Compound, Symmetry, Functional, Computed band gap [eV], expt.
titanium(II) sulfide (TiS), I41md, HSE06 hybrid DFT, 0.08, -
Ba5Ta2O10, Cmc21, HSE06 hybrid DFT, 4.39, -
In2Te2S, I41md, HSE06 hybrid DFT, 1.91, -
nickel disulphide (NiS2), Pnnm, r2SCAN meta-GGA, 0.31, "NiS2 (vaesite, Pa-3): band gap = 0.3 eV (300 K, approximate value)"
Tl2U3O8(IO3)4, P-1, HSE06 hybrid DFT, 3.68, -
Sr2ZnGa3, Fmmm, r2SCAN meta-GGA, 0.00, -
MoPdPt, Pnma, r2SCAN meta-GGA, 0.00, -
Zr4PdPt3, Pm, r2SCAN meta-GGA, 0.00, -